Task: estimate the transition-state theory on HSE06-D3(BJ)//r2SCAN+rVV10 result for the reaction AlCH3(g) + H* → AlH(CH3)* (insertion in a surface bond) at a surface N atom on InN(0001̄):H (H on 3 of every 4 surface atoms, 1.30 nm² slab cell) (remark: not checked against measurements).
Answer: log10 of the rate constant of crossing the barrier in s⁻¹ (from the adsorbed state, 400 °C) -1.8, log10 of the rate constant of crossing the barrier in s⁻¹ (from the adsorbed state, 550 °C) 0.8 and log10 of the rate constant of crossing the barrier in s⁻¹ (from the adsorbed state, 700 °C) 2.6

Task: estimate the transition-state theory on ωB97M-V//r2SCAN+rVV10 result for the etch step (*O)Si(CH3)3 + HF(g) + NH3(g) → *OH + NH3(g) + SiF(CH3)3(g) (HF breaking the last Si-O back bond, with NH3 as the proton's relay) on tetragonal α-cristobalite SiO₂(101) slab covered by 2.4 OSi(CH3)3 and 2.4 OH per nm² (surface unit cell of 1.63 nm²) (remark: r2SCAN+rVV10 missed its lab check on barriers).
Answer: log10 of the rate constant of crossing the barrier in s⁻¹ (from the adsorbed state, 25 °C) -6.7, log10 of the rate constant of crossing the barrier in s⁻¹ (from the adsorbed state, 250 °C) 1.5 and log10 of the rate constant of crossing the barrier in s⁻¹ (from the adsorbed state, 600 °C) 5.9

Task: estimate the transition-state theory on r2SCAN+rVV10 result for the reaction O-H* + O-SiH(NMe2)2* → (O)2SiH(NMe2)* + HNMe2 (later ligand exchange; following O-H* + SiH(NMe2)3 → O-SiH(NMe2)2* + HNMe2; the grafted Si is bonded to one O of the surface) on monoclinic HfO₂(1̄11) hydroxylated to 2.3 terminal OH/nm² and 2.3 bridging OH/nm² (1.31 nm² surface cell) (remark: this method missed its lab check on barriers; a higher saddle may lie on the way; other bonds change too).
Answer: log10 of the rate constant of crossing the barrier in s⁻¹ (100 °C) 2.1, log10 of the rate constant of crossing the barrier in s⁻¹ (200 °C) 4.5, log10 of the rate constant of crossing the barrier in s⁻¹ (300 °C) 6.1 and log10 of the rate constant of crossing the barrier in s⁻¹ (400 °C) 7.3

Task: estimate the transition-state theory on HSE06-D3(BJ)//r2SCAN+rVV10 result for the reaction GaCl3(g) → GaCl2* + Cl* (dissociative adsorption; GaCl2 goes to the As atom and Cl to the Ga atom) at two bonded surface atoms (bare Ga and bare As) on clean GaAs(111)A-2×2 (1.66 nm² cell) (remark: r2SCAN+rVV10 missed its lab check on barriers).
Answer: log10 of the rate constant of crossing the barrier in s⁻¹ (from the adsorbed state, 400 °C) 11.7, log10 of the rate constant of crossing the barrier in s⁻¹ (from the adsorbed state, 550 °C) 11.9 and log10 of the rate constant of crossing the barrier in s⁻¹ (from the adsorbed state, 700 °C) 12.0

Q: What does transition-state theory on HSE06-D3(BJ)//r2SCAN+rVV10 with a CCSD(T) cluster correction give for the reaction N-GaEt2* + N2H4 → N-GaEt(NHNH2)* + C2H6 (co-reactant's ligand exchange; following N-H* + GaEt3 → N-GaEt2* + C2H6; the grafted Ga is bonded to one N and one NH2 of the surface) on β-Si₃N₄(0001) functionalized with 6.0 NH₂ and 6.0 NH per square nanometer (1.50 nm² surface cell) (remark: r2SCAN+rVV10 missed its lab check on barriers)?
A: The log10 of the rate constant of crossing the barrier in s⁻¹ (from the adsorbed state, 100 °C) is -10.9, the log10 of the rate constant of crossing the barrier in s⁻¹ (from the adsorbed state, 200 °C) is -5.8, the log10 of the rate constant of crossing the barrier in s⁻¹ (from the adsorbed state, 300 °C) is -2.5 and the log10 of the rate constant of crossing the barrier in s⁻¹ (from the adsorbed state, 400 °C) is -0.1.

Task: estimate the transition-state theory on HSE06-D3(BJ)//r2SCAN+rVV10 with a ωB97M-V cluster correction result for the reaction Si-H* + ZrI4 → Si-ZrI3* + HI (ligand exchange on a hydrogen-ended surface) on Si(100)-(2×1):H (one H per dimer atom) (1.18 nm² surface cell) (remark: not checked against measurements).
Answer: log10 of the rate constant of crossing the barrier in s⁻¹ (from the adsorbed state, 300 °C) -3.5 and log10 of the rate constant of crossing the barrier in s⁻¹ (from the adsorbed state, 400 °C) -1.2

Task: estimate the transition-state theory on rev-vdW-DF2//r2SCAN+rVV10 result for the reaction O-H* + ZnEt2 → O-ZnEt* + C2H6 (first ligand exchange) on chlorinated α-Al2O3(0001), with 5.1 terminal Cl and 5.1 bridging OH per nm² (1.37 nm² cell) (remark: r2SCAN+rVV10 missed its lab check on barriers; a lower path may exist).
Answer: log10 of the rate constant of crossing the barrier in s⁻¹ (from the adsorbed state, 100 °C) 4.7, log10 of the rate constant of crossing the barrier in s⁻¹ (from the adsorbed state, 200 °C) 6.5, log10 of the rate constant of crossing the barrier in s⁻¹ (from the adsorbed state, 300 °C) 7.6 and log10 of the rate constant of crossing the barrier in s⁻¹ (from the adsorbed state, 400 °C) 8.4

Q: What does transition-state theory on HSE06-D3(BJ)//r2SCAN+rVV10 give for the etch step *PH2 + *PH → *P + PH3(g) (PH3 forming from PH2 and a neighbouring PH; once the site has reacted with 3 HBr) on clean (110) facet of GaP (1.25 nm² supercell) (remark: not checked against measurements; the initial surface may have a lower form; the products lie above the transition state)?
A: The log10 of the rate constant of crossing the barrier in s⁻¹ (25 °C) is -20.9, the log10 of the rate constant of crossing the barrier in s⁻¹ (250 °C) is -5.9 and the log10 of the rate constant of crossing the barrier in s⁻¹ (600 °C) is 2.1.

Task: estimate the transition-state theory on HSE06-D3(BJ)//r2SCAN+rVV10 with a ωB97M-V cluster correction result for the etch step (*GeH)(*Si)2Si(OH) + HF(g) + HF(g) → (*GeH)(*Si)2SiF + HF(g) + H2O(g) (HF replacing OH, with a second HF as the proton's relay) on (100) surface of Si₀.₅Ge₀.₅ whose dimers each carry OH on silicon and H on germanium, on alternate sides of the row (reactant geometry at Si: r(Si–O) = 1.66, r(Si–Si) = 2.35 and 2.36, r(Si–Ge) = 2.47 Å, scissile bond 1.66 Å, A_cell = 1.22 nm²) (remark: r2SCAN+rVV10 missed its lab check on barriers; one random arrangement of the alloy).
Answer: log10 of the rate constant of crossing the barrier in s⁻¹ (from the adsorbed state, 25 °C) -4.8, log10 of the rate constant of crossing the barrier in s⁻¹ (from the adsorbed state, 250 °C) 2.2 and log10 of the rate constant of crossing the barrier in s⁻¹ (from the adsorbed state, 600 °C) 5.9

Q: What does transition-state theory on rev-vdW-DF2//r2SCAN+rVV10 give for the reaction OH* + tBuOH → OtBu* + H2O (surface group's replacement) on bixbyite-structure In₂O₃(111) surface hydroxylated with 3.4 bridge-bonded OH per nm² (surface cell area 1.78 nm²) (remark: not checked against measurements; the barrier may be largely the molecule's release from another site; the product isn't quite the equation's; the products lie above the transition state)?
A: The log10 of the rate constant of crossing the barrier in s⁻¹ (from the adsorbed state, 100 °C) is 9.1, the log10 of the rate constant of crossing the barrier in s⁻¹ (from the adsorbed state, 200 °C) is 9.9, the log10 of the rate constant of crossing the barrier in s⁻¹ (from the adsorbed state, 300 °C) is 10.4 and the log10 of the rate constant of crossing the barrier in s⁻¹ (from the adsorbed state, 400 °C) is 10.7.

Task: estimate the transition-state theory on rev-vdW-DF2//r2SCAN+rVV10 result for the reaction AlCl3(g) → AlCl2* + Cl* (dissociative adsorption; AlCl2 goes to the N atom and Cl to the Al atom) at two top atoms that face each other across a trough (bare Al and bare N) on clean AlN(10-10) (1.23 nm² cell) (remark: r2SCAN+rVV10 missed its lab check on barriers).
Answer: log10 of the rate constant of crossing the barrier in s⁻¹ (from the adsorbed state, 1100 °C) 12.1, log10 of the rate constant of crossing the barrier in s⁻¹ (from the adsorbed state, 1350 °C) 12.2 and log10 of the rate constant of crossing the barrier in s⁻¹ (from the adsorbed state, 1600 °C) 12.2

Q: What does transition-state theory on HSE06-D3(BJ)//r2SCAN+rVV10 give for the reaction H* + H* → H2(g) (recombinative desorption) at two top atoms that face each other across a trough (Ga-H and N-H) on otherwise unpassivated GaN(101̄0) surface (surface cell area 1.32 nm²) (remark: r2SCAN+rVV10 missed its lab check on barriers)?
A: The log10 of the rate constant of crossing the barrier in s⁻¹ (700 °C) is 5.9, the log10 of the rate constant of crossing the barrier in s⁻¹ (900 °C) is 7.1 and the log10 of the rate constant of crossing the barrier in s⁻¹ (1100 °C) is 8.0.